- magnesium zirconate(01-15) surface (R-3, No. 148): DFT-r2SCAN E_surf 1.27 J/m^2
- carbonyl diazide(001) surface (Pnma, No. 62): r2SCAN+rVV10 E_surf 0.09 J/m^2
- zinc-blende BP (F-43m), (100) surface: DFT-r2SCAN (remark: may be polar) E_surf 2.43 J/m^2
- stannite Cu2BeSnSe4(110) surface: DFT-r2SCAN E_surf 0.44 J/m^2
- ScNi4As2(110) surface (P42/mnm, No. 136), treated as non-magnetic: DFT-r2SCAN E_surf 1.53 J/m^2
- Th3AsN3(11-23) surface (R-3, No. 148): DFT-r2SCAN E_surf 0.80 J/m^2
- CoC5H5O4NS·3H2O(11-1) surface (P21, No. 4): r2SCAN+rVV10 (remark: may be polar) E_surf 0.34 J/m^2
- perovskite lanthanum tungsten nitride(10-14) surface: DFT-r2SCAN E_surf 1.53 J/m^2
- K4Zr5O12(10-11) surface (P-3m1, No. 164): DFT-r2SCAN E_surf 0.96 J/m^2
- Ti6PtGa (Pm-3), (201) surface: DFT-r2SCAN E_surf 2.11 J/m^2
- HfSbTe(010) surface (Immm, No. 71): DFT-r2SCAN (remark: perhaps lowered by a distortion) E_surf 0.50 J/m^2
- MgCdO2 (R-3m), (10-14) surface: DFT-r2SCAN E_surf 0.84 J/m^2
- 2H-gallium arsenide(10-13) surface: DFT-r2SCAN E_surf 0.79 J/m^2; vs expt.: GaAs (F-43m): surface energy = 0.87 J/m² ((110) face, fracture energy, fracture experiments)
- scheelite strontium tungstate(001) surface: DFT-r2SCAN E_surf 0.54 J/m^2
- Hf6RuSb2(10-10) surface (P-62m, No. 189): DFT-r2SCAN E_surf 1.57 J/m^2
- CsSb5Te8 (C2/m), (100) surface: r2SCAN+rVV10 E_surf 0.30 J/m^2
- BaSrO2(10-17) surface (R-3m, No. 166): DFT-r2SCAN E_surf 0.66 J/m^2
- TiTa8 (I4/mmm), (100) surface: DFT-r2SCAN E_surf 2.43 J/m^2
- lithium dihydrogen arsenate(011) surface (Pna21, No. 33): DFT-r2SCAN E_surf 0.43 J/m^2
- NbRhSn(331) surface (F-43m, No. 216): DFT-r2SCAN (remark: may be polar) E_surf 2.18 J/m^2
- calcium phosphide(01-11) surface (P-3m1, No. 164): DFT-r2SCAN E_surf 0.60 J/m^2
- C12H7O3F(-111) surface (P-1, No. 2): r2SCAN+rVV10 E_surf 0.17 J/m^2
- Sc4Ru7Ge6(110) surface (Im-3m, No. 229): DFT (LDA) E_surf 1.99 J/m^2
- Ho2Th(051) surface (Immm, No. 71): DFT-r2SCAN E_surf 1.10 J/m^2
- FeCo4Al(01-12) surface (P3m1, No. 156): DFT-r2SCAN E_surf 2.33 J/m^2
- ThCN(201) surface (C2/m, No. 12): DFT-r2SCAN E_surf 0.87 J/m^2
- sillenite Bi12TiO20(110) surface: DFT-r2SCAN (remark: may be polar) E_surf 0.68 J/m^2
- tetragonal zircon bismuth vanadate(310) surface: DFT-r2SCAN E_surf 0.46 J/m^2
- BaCuSn2(131) surface (Cmcm, No. 63): DFT-r2SCAN E_surf 0.58 J/m^2
- LiAgF4(31-1) surface (C2/c, No. 15): DFT-r2SCAN E_surf 0.34 J/m^2
- EuZnGe(0001) surface (P63/mmc, No. 194): DFT-r2SCAN E_surf 1.07 J/m^2
- Bi2O2(SO4) (C2/c, No. 15), (101) facet: DFT-r2SCAN E_surf 0.47 J/m^2